crystal & system & functional & remark & ¹⁷O quadrupole coupling constant (C_Q) [MHz] \\
\hline
am-InGaZnO4 & O atom (bonded to 2 Ga and 1 Zn; 3.82 Å from the defect) at an O vacancy (charge +2; the missing O was bonded to 1 In, 1 Ga and 2 Zn; nearest metals Zn at 2.2 Å, Zn at 2.4 Å, In at 2.4 Å, Ga at 3.0 Å and In at 3.6 Å) & HSE06 on r2SCAN geometries & such values missed their lab check; a learned potential made the glass; includes a lasting rearrangement of the glass & 4.09 \\